Relaxed structures from a DFT study of these cases:
- a P vacancy with added H near the interface of Al2O3 on In-terminated InP(001)
- a P vacancy near the interface of Al2O3 on In-terminated InP(001)

They can include metastable forms and reference structures, such as a clean host or a free molecule. Learned potentials proposed many of the starting structures, and made any amorphous part.

A periodic cell (Al58H3In56O98P47, charge +2), relaxed in r2SCAN:
262
Lattice="11.8136 0 0 0 11.8136 0 0.3338 0.4991 31.6408" pbc="T T T"
In 0.39 0.112 0.012
In 6.394 5.584 0.017
O 7.569 10.617 0.029
In 2.709 3.199 0.25
In 11.616 6.173 0.193
In 8.995 3.046 0.272
In 5.969 0.06 0.357
In 8.82 9.1 0.666
In 2.873 9.073 0.895
P 4.472 4.636 1.558
P 7.38 1.697 1.699
P 7.269 7.382 1.712
P 10.521 10.663 1.728
P 1.467 1.612 1.81
P 10.315 4.607 1.76
P 1.39 7.368 1.843
P 4.491 10.596 1.976
In 8.925 0.185 3.161
In 11.788 3.095 3.218
In 5.863 3.173 3.153
In 3.058 6.009 3.22
In 8.804 6.036 3.235
In 11.775 9.049 3.223
In 5.927 8.921 3.277
In 2.913 0.229 3.364
P 10.319 1.65 4.743
P 4.489 1.671 4.734
P 1.525 4.54 4.684
P 7.353 4.558 4.73
P 10.329 7.513 4.69
P 7.454 10.467 4.655
P 4.419 7.516 4.772
P 1.477 10.457 4.758
In 5.959 0.117 6.145
In 11.84 6.035 6.136
In 11.801 0.141 6.186
In 2.973 3.091 6.205
In 8.841 3.1 6.206
In 5.92 6.039 6.215
In 2.949 9.006 6.231
In 8.885 8.996 6.177
P 1.498 1.596 7.68
P 7.398 1.589 7.693
P 4.45 4.552 7.697
P 10.353 4.575 7.668
P 1.479 7.494 7.681
P 7.408 7.527 7.686
P 4.469 10.479 7.674
P 10.353 10.458 7.688
In 11.825 3.077 9.123
In 2.966 6.022 9.135
In 8.881 6.045 9.15
In 11.815 8.963 9.145
In 2.987 11.943 9.148
In 5.921 3.068 9.154
In 5.919 8.987 9.151
In 8.883 11.93 9.153
P 10.383 1.587 10.64
P 1.488 4.554 10.631
P 7.387 4.567 10.65
P 4.465 7.457 10.638
P 1.513 10.427 10.623
P 7.397 10.459 10.645
P 4.449 1.609 10.672
P 10.369 7.483 10.676
In 2.965 3.11 12.098
In 8.895 3.088 12.059
In 11.866 6.007 12.134
In 2.96 8.905 12.066
In 8.855 8.961 12.092
In 11.853 11.886 12.089
In 5.965 11.965 12.118
In 5.903 6.004 12.171
P 4.469 10.378 13.49
P 1.528 1.601 13.598
P 7.441 1.672 13.595
P 10.391 4.511 13.638
P 7.458 7.437 13.635
P 10.317 10.452 13.567
P 4.363 4.548 13.72
P 1.501 7.485 13.669
In 3.004 11.83 14.932
In 11.539 2.704 14.982
In 11.668 8.883 15.039
In 5.968 8.987 14.985
In 5.955 3.121 15.099
In 8.92 5.954 15.145
In 8.968 12.043 15.053
In 2.907 6.018 15.241
P 4.857 1.144 16.353
P 7.507 10.473 16.393
P 1.312 10.55 16.368
P 4.571 7.508 16.597
P 7.438 4.503 16.681
P 10.528 7.256 16.699
P 10.491 1.373 16.81
In 0.823 5.673 17.602
In 2.898 9.068 17.577
In 9.037 8.986 17.754
In 6.442 6.424 17.996
In 3.452 2.021 18.082
In 8.964 2.93 18.113
In 6.481 11.882 18.279
O 1.581 7.558 18.441
In 0.855 11.723 18.6
O 7.354 8.117 18.708
O 1.516 1.923 18.785
H 2.838 6.571 19.101
O 2.706 10.483 19.126
O 7.813 1.418 19.153
O 4.392 3.468 19.166
H 9.674 4.045 19.229
O 8.529 10.344 19.405
O 0.78 4.679 19.686
O 4.177 0.902 19.776
O 3.47 6.26 19.791
Al 0.779 8.285 19.808
O 11.104 9.25 19.826
O 5.635 10.395 19.773
Al 4.615 4.907 20.041
O 6.065 5.902 20.021
Al 7.097 9.351 19.973
Al 1.124 2.972 20.161
Al 3.957 11.022 20.265
O 11.6 11.664 20.345
Al 10.002 10.769 20.389
O 11.721 7.105 20.805
Al 4.373 2.364 20.865
O 11.413 2.528 20.928
O 2.183 8.452 20.946
Al 7.931 1.479 20.96
O 6.237 2.283 21.142
O 2.554 3.03 21.232
Al 0.438 5.521 21.218
O 9.502 0.546 21.336
Al 3.055 7.015 21.378
O 7.089 8.338 21.455
O 4.694 4.123 21.62
Al 6.202 6.781 21.6
Al 10.768 8.443 21.604
O 8.523 3.132 21.676
O 9.455 9.698 21.718
Al 11.346 0.896 21.887
O 3.16 10.748 21.909
O 2.063 5.699 22.035
Al 10.258 3.317 22.064
O 7.262 12.006 22.127
Al 6.765 3.727 22.159
O 4.563 7.017 22.216
O 10.911 4.96 22.255
O 4.264 1.237 22.369
Al 2.044 9.416 22.476
O 1.226 0.984 22.567
Al 3.017 4.183 22.625
O 6.944 5.494 22.571
O 12.047 9.221 22.59
O 9.725 7.452 22.669
Al 5.936 1.13 22.842
Al 8.342 8.675 22.796
Al 2.826 0.377 23.014
Al 8.877 11.568 23.062
O 10.753 11.579 23.297
O 10.958 2.341 23.371
O 6.481 2.741 23.596
Al 10.268 6.042 23.572
O 2.736 8.14 23.614
O 1.577 3.826 23.783
O 4.11 4.894 23.888
Al 1.042 2.119 23.976
O 8.413 10.054 23.978
Al 11.706 10.324 23.978
Al 3.777 6.692 24.101
O 7.505 7.751 24.095
O 1.739 10.452 24.106
O 8.747 1.213 24.15
Al 7.364 6.029 24.249
O 8.983 5.185 24.396
O 2.763 1.342 24.534
O 11.697 6.417 24.542
O 6.101 0.477 24.569
Al 7.256 1.801 24.856
Al 1.148 5.181 24.916
Al 10.259 1.658 25.067
O 5.177 6.928 25.1
Al 2.309 9.07 25.102
O 12.039 1.48 25.396
Al 5.042 4.763 25.411
O 6.811 4.857 25.432
O 2.58 6.052 25.431
Al 8.066 8.969 25.428
O 10.948 9.6 25.375
O 9.412 7.588 25.796
O 6.291 9.598 25.782
O 10.209 3.345 25.924
Al 8.536 4.139 25.903
Al 11.323 7.818 25.858
Al 5.97 11.302 26.033
Al 3.636 1.551 26.067
O 4.576 3.122 26.105
O 3.625 9.003 26.189
O 7.778 2.546 26.308
O 1.207 8.379 26.262
O 9.693 0.474 26.445
Al 5.287 8.235 26.353
O 1.031 4.372 26.492
O 4.492 11.944 26.721
Al 10.277 10.545 26.898
Al 0.699 1.06 27.017
O 8.638 9.717 26.989
O 4.552 5.427 27.1
Al 2.653 5.19 27.173
O 11.174 6.57 27.178
O 12.041 11.238 27.199
O 2.334 1.581 27.302
Al 11.376 3.662 27.254
Al 9.405 6.621 27.274
O 6.798 7.498 27.323
O 6.85 12.121 27.36
O 8.768 5.003 27.458
Al 8.394 1.212 27.569
Al 2.587 8.28 27.602
Al 4.826 3.74 27.881
O 11.466 2.062 28.042
O 2.056 6.593 28.1
O 4.438 7.905 28.119
Al 5.766 6.312 28.237
O 3.081 3.911 28.39
Al 7.925 8.763 28.377
O 10.918 9.384 28.378
Al 5.324 0.52 28.497
Al 0.393 6.201 28.536
O 4.839 2.188 28.597
O 6.313 4.584 28.552
O 2.016 9.642 28.734
O 8.816 2.602 28.753
O 11.692 4.514 28.826
O 9.03 7.376 28.77
Al 0.398 10.467 28.759
Al 3.022 2.039 28.944
Al 8.018 4.168 28.918
O 6.52 9.697 29.024
O 9.062 12.009 28.99
O 3.658 12.039 29.3
Al 10.401 1.348 29.369
Al 5.278 8.59 29.559
Al 10.251 8.338 29.739
O 11.729 7.189 29.821
O 11.659 11.812 29.827
O 5.929 6.974 29.942
O 8.797 9.483 29.898
Al 3.02 10.567 29.892
Al 7.809 11.004 29.884
O 6.374 12.163 29.939
O 1.701 2.215 30.135
Al 0.499 3.515 30.186
O 8.122 4.742 30.627
O 4.137 9.374 30.583
O 10.847 2.522 30.739
H 4.245 2.898 30.887
O 1.255 4.731 31.228
O 2.038 10.827 31.317
O 10.461 8.235 31.526

A periodic cell (Al58H3In56O98P47, charge +2), relaxed in r2SCAN:
262
Lattice="11.8136 0 0 0 11.8136 0 0.3338 0.4991 31.6408" pbc="T T T"
In 0.519 0.146 0.074
O 7.897 10.862 0.133
In 8.967 3.071 0.15
In 2.754 3.329 0.229
In 11.497 6.309 0.168
In 6.059 0.038 0.45
In 8.921 9.236 0.934
In 2.924 9.074 0.976
P 4.513 4.768 1.541
P 7.403 1.786 1.703
P 10.276 4.655 1.693
P 1.543 1.723 1.821
P 1.347 7.407 1.844
P 7.299 7.494 1.766
P 10.651 10.789 1.861
P 4.529 10.626 2.032
In 5.88 3.278 3.133
In 8.954 0.306 3.192
In 11.801 3.194 3.175
In 3.046 6.064 3.215
In 8.828 6.088 3.244
In 0.037 9.106 3.31
In 2.96 0.321 3.38
In 5.954 8.983 3.365
P 4.531 1.767 4.735
P 10.354 1.769 4.746
P 1.526 4.606 4.684
P 7.367 4.633 4.736
P 10.346 7.572 4.707
P 7.492 10.56 4.676
P 4.406 7.57 4.783
P 1.54 10.55 4.793
In 5.985 0.206 6.154
In 11.819 0.233 6.177
In 2.981 3.16 6.199
In 8.862 3.189 6.216
In 5.928 6.11 6.219
In 11.861 6.105 6.15
In 8.907 9.069 6.19
In 2.986 9.08 6.263
P 1.507 1.673 7.68
P 7.422 1.674 7.693
P 4.449 4.628 7.687
P 10.37 4.656 7.677
P 1.494 7.573 7.684
P 7.413 7.605 7.68
P 10.374 10.547 7.676
P 4.501 10.562 7.683
In 2.986 0.192 9.14
In 8.892 0.187 9.149
In 5.926 3.148 9.133
In 11.838 3.156 9.128
In 2.976 6.096 9.136
In 8.893 6.13 9.145
In 11.832 9.056 9.134
In 5.934 9.058 9.163
P 4.442 1.69 10.628
P 10.388 1.663 10.632
P 1.494 4.636 10.63
P 7.379 4.656 10.619
P 4.464 7.533 10.635
P 10.383 7.582 10.646
P 1.532 10.487 10.632
P 7.41 10.534 10.642
In 8.868 3.164 12.017
In 5.922 0.215 12.071
In 2.99 3.191 12.074
In 11.882 6.126 12.113
In 2.953 8.942 12.099
In 8.872 9.032 12.087
In 11.852 11.952 12.068
In 5.908 6.084 12.162
P 7.378 1.752 13.528
P 10.323 4.67 13.547
P 4.458 10.455 13.478
P 1.575 1.65 13.565
P 7.453 7.523 13.607
P 10.36 10.502 13.558
P 4.387 4.608 13.696
P 1.507 7.527 13.72
In 11.599 2.912 14.739
In 8.837 12.028 14.896
In 6.004 9.103 14.964
In 2.998 11.861 14.97
In 5.925 3.161 15.108
In 11.652 8.917 15.11
In 8.938 6.115 15.17
In 2.953 6.034 15.267
P 4.84 1.185 16.369
P 7.53 10.534 16.428
P 1.279 10.653 16.413
P 10.179 1.786 16.473
P 4.611 7.599 16.51
P 7.415 4.574 16.647
P 10.58 7.267 16.715
H 11.073 0.902 17.114
In 2.863 9.032 17.505
In 9.107 8.996 17.712
In 1.844 5.521 18.041
In 6.382 6.474 17.96
In 3.356 1.904 18.116
In 8.784 3.084 18.242
O 1.505 7.605 18.302
In 6.434 11.906 18.308
O 7.386 8.115 18.646
O 1.443 1.736 18.863
In 0.957 11.39 18.873
O 7.823 1.413 19.179
O 4.427 3.295 19.17
O 2.811 10.335 19.166
H 9.687 4.032 19.348
O 11.336 9.502 19.355
O 8.585 10.318 19.407
O 3.366 5.944 19.596
O 0.767 4.568 19.739
Al 0.724 8.263 19.686
O 4.191 0.786 19.778
O 5.701 10.358 19.793
Al 7.158 9.309 19.932
Al 4.622 4.785 19.983
O 6.051 5.834 19.956
Al 1.084 2.846 20.209
Al 4.027 10.918 20.311
Al 10.088 10.672 20.379
O 11.652 11.6 20.559
O 11.626 7.115 20.725
Al 4.37 2.255 20.869
O 2.119 8.314 20.907
Al 7.915 1.411 21.001
O 11.37 2.458 20.982
Al 3.025 6.825 21.079
O 6.218 2.191 21.168
O 2.551 2.92 21.224
Al 0.364 5.491 21.204
O 9.479 0.434 21.385
O 7.102 8.259 21.398
Al 6.153 6.72 21.53
O 9.62 9.417 21.546
O 4.695 4.033 21.594
O 8.489 3.069 21.707
Al 10.867 8.246 21.868
O 3.172 10.629 21.921
Al 11.337 0.853 21.998
O 2.012 5.647 21.985
O 4.471 6.929 22.047
Al 10.223 3.266 22.098
Al 6.689 3.678 22.17
O 7.247 11.965 22.191
O 10.866 4.922 22.282
O 4.238 1.113 22.392
Al 2.121 9.255 22.468
O 1.234 0.923 22.648
Al 2.978 4.113 22.565
O 6.86 5.458 22.559
Al 8.367 8.574 22.707
O 0.314 9.125 22.7
O 9.733 7.338 22.795
Al 5.904 1.063 22.896
Al 8.876 11.591 23.098
Al 2.811 12.047 23.088
O 10.927 2.293 23.41
O 10.761 11.512 23.355
O 6.42 2.697 23.617
Al 10.197 5.923 23.685
O 2.805 8.111 23.671
O 1.565 3.766 23.759
O 8.502 9.991 23.824
O 4.071 4.777 23.853
Al 1.099 2.061 24.034
Al 3.749 6.586 23.995
O 7.527 7.734 24.049
Al 11.785 10.31 24.044
O 8.734 1.197 24.195
O 1.825 10.415 24.168
Al 7.133 6.046 24.271
O 8.846 5.156 24.438
O 6.094 0.452 24.641
O 2.777 1.245 24.597
O 11.666 6.342 24.577
O 5.267 6.885 24.817
Al 7.23 1.787 24.882
Al 1.144 5.125 24.891
Al 10.242 1.671 25.115
Al 2.385 8.994 25.166
Al 8.138 8.976 25.305
O 12.034 1.488 25.439
Al 4.97 4.527 25.371
O 6.703 4.781 25.427
O 2.561 6.016 25.367
O 10.966 9.586 25.41
O 6.342 9.598 25.577
O 9.407 7.607 25.754
Al 8.451 4.155 25.927
Al 11.322 7.79 25.869
O 10.167 3.36 25.971
Al 5.391 8.191 26.037
Al 3.671 1.389 26.126
O 4.586 2.953 26.131
Al 6.053 11.248 26.112
O 7.756 2.547 26.313
O 1.222 8.349 26.3
O 3.706 8.779 26.278
O 9.693 0.503 26.493
O 1.027 4.296 26.46
O 4.533 11.799 26.79
O 8.566 9.761 26.89
Al 10.238 10.558 26.9
Al 0.724 1.013 27.03
O 4.461 5.33 26.976
Al 2.599 5.109 27.174
O 11.079 6.564 27.191
Al 9.308 6.675 27.249
O 6.566 7.464 27.201
O 12.04 11.202 27.219
Al 11.377 3.625 27.253
O 2.365 1.462 27.35
O 8.628 5.079 27.449
O 6.913 12.119 27.428
Al 8.399 1.318 27.63
Al 2.58 8.127 27.691
Al 4.801 3.657 27.894
O 11.5 2.031 28.054
O 1.903 6.474 28.084
Al 5.55 6.345 28.228
Al 7.652 8.896 28.258
O 3.066 3.824 28.389
O 10.795 9.46 28.415
O 4.154 7.581 28.452
O 4.873 2.086 28.62
O 6.147 4.647 28.614
Al 12.071 6.175 28.564
O 6.067 9.705 28.585
Al 5.368 12.177 28.569
O 8.83 7.511 28.664
O 8.575 2.711 28.792
O 11.661 4.47 28.824
O 1.997 9.558 28.801
Al 0.4 10.398 28.762
Al 7.871 4.284 28.923
Al 3.058 1.951 28.984
O 9.207 12.15 29.047
Al 10.646 1.263 29.438
O 3.675 11.978 29.381
Al 5.149 8.573 29.531
Al 10.002 8.435 29.688
O 11.471 7.162 29.806
O 8.46 9.577 29.762
O 6.092 7.109 29.894
O 11.794 11.747 29.881
Al 3.003 10.515 29.959
Al 8.047 11.241 30.022
O 6.441 12.038 30.035
O 1.716 2.19 30.159
Al 0.547 3.531 30.194
O 8.101 4.87 30.619
O 10.897 2.519 30.739
O 4.146 9.369 30.684
H 4.255 3.002 30.857
O 1.272 4.782 31.201
O 10.35 8.454 31.441
O 2.075 10.814 31.412
In 6.771 6.248 31.632

A periodic cell (Al58H3In56O98P47, charge +1, net moment 1 μB), relaxed in r2SCAN:
262
Lattice="11.8136 0 0 0 11.8136 0 0.3338 0.4991 31.6408" pbc="T T T"
In 0.524 0.137 0.074
O 7.899 10.85 0.126
In 8.98 3.065 0.152
In 2.76 3.327 0.234
In 11.503 6.304 0.169
In 6.067 0.037 0.441
In 8.931 9.232 0.932
In 2.935 9.077 0.983
P 4.513 4.777 1.538
P 7.403 1.79 1.697
P 10.277 4.659 1.694
P 1.538 1.728 1.82
P 1.348 7.415 1.841
P 7.299 7.5 1.762
P 10.649 10.796 1.859
P 4.532 10.641 2.03
In 5.881 3.288 3.132
In 8.956 0.318 3.195
In 11.804 3.204 3.183
In 3.049 6.078 3.217
In 8.829 6.1 3.247
In 0.04 9.118 3.311
In 2.96 0.335 3.384
In 5.957 8.998 3.366
P 4.525 1.792 4.732
P 10.348 1.787 4.748
P 1.523 4.63 4.681
P 7.36 4.652 4.732
P 10.341 7.595 4.703
P 7.486 10.583 4.673
P 4.401 7.592 4.781
P 1.535 10.569 4.792
In 5.98 0.236 6.16
In 11.818 0.256 6.187
In 2.982 3.194 6.204
In 8.855 3.214 6.223
In 5.923 6.133 6.224
In 11.859 6.133 6.154
In 8.904 9.097 6.191
In 2.982 9.105 6.271
P 1.502 1.713 7.67
P 7.406 1.71 7.695
P 4.443 4.663 7.694
P 10.362 4.692 7.668
P 1.481 7.608 7.686
P 7.404 7.64 7.67
P 4.488 10.602 7.678
P 10.359 10.58 7.676
In 2.983 0.247 9.146
In 11.827 3.191 9.127
In 2.968 6.138 9.148
In 8.888 6.172 9.144
In 11.816 9.091 9.147
In 8.884 0.232 9.159
In 5.917 3.186 9.159
In 5.931 9.105 9.158
P 10.369 1.718 10.626
P 1.483 4.667 10.618
P 7.382 4.706 10.615
P 4.45 7.603 10.62
P 1.487 10.576 10.61
P 7.4 10.576 10.639
P 4.442 1.721 10.65
P 10.358 7.622 10.654
In 8.871 3.227 12.042
In 11.818 0.205 12.102
In 5.947 0.261 12.111
In 2.955 3.213 12.091
In 11.863 6.147 12.11
In 5.909 6.155 12.143
In 2.939 9.058 12.055
In 8.861 9.095 12.111
P 4.421 10.539 13.487
P 1.486 1.734 13.594
P 7.44 1.774 13.556
P 4.4 4.662 13.622
P 10.34 4.692 13.586
P 7.426 7.599 13.614
P 1.467 7.65 13.613
P 10.294 10.598 13.593
In 11.439 2.86 14.901
In 5.933 3.198 15.041
In 5.971 9.192 14.978
In 2.963 11.981 14.972
In 8.898 0.337 15.101
In 2.917 6.141 15.104
In 11.626 8.989 15.065
In 8.92 6.155 15.157
P 4.661 1.413 16.404
P 1.363 10.583 16.388
P 4.648 7.548 16.458
P 7.28 10.779 16.491
P 7.455 4.546 16.606
P 10.489 7.428 16.702
P 10.49 1.531 16.773
In 2.919 8.952 17.49
In 8.886 9.133 17.53
In 3.14 2.883 17.655
In 6.421 6.417 17.933
In 8.871 2.951 18.133
In 1.907 5.437 18.085
H 0.603 1.91 18.162
O 1.549 7.493 18.306
In 6.071 0.334 18.452
O 7.34 8.108 18.591
O 1.356 1.825 18.793
In 0.933 11.202 18.812
O 7.761 1.393 19.177
O 4.539 3.232 19.168
O 2.8 10.216 19.188
H 9.511 4.003 19.348
O 8.629 10.25 19.388
O 11.457 9.443 19.464
O 3.432 5.877 19.62
Al 0.803 8.172 19.707
O 4.315 0.67 19.758
O 0.742 4.565 19.806
O 5.674 10.244 19.832
Al 7.163 9.286 19.898
Al 4.707 4.733 19.995
O 6.109 5.802 19.961
Al 1.062 2.871 20.266
Al 10.103 10.646 20.346
Al 4.033 10.822 20.309
O 11.636 11.653 20.459
Al 4.377 2.172 20.778
O 11.662 7.078 20.758
O 2.176 8.233 20.931
Al 7.921 1.388 20.98
O 11.359 2.452 21.008
Al 3.086 6.755 21.098
O 6.219 2.154 21.183
O 2.571 2.865 21.173
Al 0.379 5.477 21.269
O 9.489 0.417 21.378
O 7.158 8.221 21.376
Al 6.202 6.697 21.525
O 4.704 3.986 21.598
O 9.645 9.437 21.565
O 8.486 3.038 21.741
Al 10.892 8.256 21.834
O 3.166 10.591 21.926
Al 11.332 0.821 21.964
O 2.055 5.598 22.012
Al 10.211 3.251 22.129
O 4.52 6.891 22.072
Al 6.696 3.644 22.176
O 7.258 11.945 22.189
O 10.873 4.9 22.328
O 4.225 1.096 22.376
Al 2.147 9.205 22.469
O 1.231 0.892 22.627
Al 3.026 4.049 22.554
O 6.878 5.425 22.567
Al 8.393 8.561 22.694
O 0.345 9.106 22.693
O 9.77 7.344 22.791
Al 5.899 1.048 22.866
Al 8.885 11.564 23.078
Al 2.813 12.02 23.071
O 10.778 11.484 23.335
O 10.936 2.273 23.429
O 6.414 2.674 23.627
O 1.588 3.719 23.742
Al 10.204 5.931 23.7
O 2.831 8.078 23.686
O 8.51 9.972 23.826
O 4.094 4.736 23.858
Al 1.084 2.025 24.02
Al 3.776 6.547 23.987
O 7.545 7.71 24.038
Al 11.804 10.287 24.033
O 8.745 1.159 24.196
O 1.838 10.387 24.185
Al 7.141 6.024 24.272
O 8.86 5.148 24.452
O 6.09 0.424 24.629
O 2.774 1.212 24.588
O 11.688 6.322 24.582
O 5.286 6.857 24.822
Al 7.237 1.751 24.867
Al 1.163 5.088 24.871
Al 10.247 1.642 25.115
Al 2.401 8.969 25.172
Al 8.15 8.954 25.294
O 12.039 1.453 25.439
Al 4.988 4.486 25.371
O 6.717 4.757 25.434
O 2.578 5.976 25.363
O 10.985 9.564 25.405
O 6.351 9.572 25.576
O 9.425 7.584 25.747
Al 8.458 4.128 25.926
Al 11.342 7.766 25.866
O 10.17 3.33 25.976
Al 5.402 8.166 26.034
Al 3.672 1.36 26.11
O 4.592 2.921 26.137
Al 6.056 11.226 26.099
O 7.763 2.515 26.301
O 1.238 8.323 26.308
O 3.719 8.751 26.289
O 1.035 4.265 26.446
O 9.703 0.475 26.498
O 4.539 11.776 26.786
O 8.577 9.732 26.885
Al 10.25 10.53 26.893
Al 0.732 0.986 27.028
O 4.474 5.301 26.976
Al 11.389 3.599 27.246
Al 2.606 5.084 27.159
O 11.089 6.544 27.192
Al 9.319 6.652 27.243
O 6.57 7.443 27.206
O 12.051 11.175 27.223
O 2.373 1.436 27.344
O 8.635 5.058 27.449
O 6.918 12.092 27.422
Al 8.403 1.295 27.623
Al 2.588 8.1 27.695
Al 4.805 3.633 27.896
O 11.511 2.007 28.054
O 1.912 6.444 28.081
Al 5.554 6.322 28.23
Al 7.655 8.872 28.251
O 3.069 3.799 28.382
O 10.801 9.439 28.415
O 4.156 7.552 28.466
O 4.879 2.064 28.628
O 6.151 4.625 28.62
Al 12.08 6.151 28.564
O 6.071 9.683 28.585
Al 5.371 12.153 28.56
O 8.838 7.49 28.657
O 8.573 2.69 28.786
O 11.671 4.446 28.816
O 2 9.531 28.809
Al 0.405 10.376 28.766
Al 7.878 4.265 28.921
Al 3.062 1.927 28.976
O 9.209 12.133 29.049
Al 10.65 1.243 29.436
O 3.678 11.953 29.372
Al 5.155 8.552 29.535
Al 10.005 8.416 29.683
O 11.472 7.137 29.806
O 8.463 9.556 29.756
O 6.103 7.091 29.894
O 11.797 11.727 29.884
Al 3.008 10.494 29.96
Al 8.048 11.22 30.016
O 6.441 12.016 30.029
O 1.724 2.169 30.156
Al 0.558 3.512 30.188
O 8.112 4.858 30.615
O 10.905 2.504 30.735
O 4.154 9.352 30.688
H 4.263 2.999 30.866
O 1.277 4.769 31.192
O 10.36 8.451 31.435
O 2.083 10.807 31.411
In 6.782 6.238 31.634
